According to PET-MAD-S 1.6 (machine-learned potential), PtCuAl₄ (space group P4/mmm, tetragonal) has a bulk elastic modulus of 121 GPa.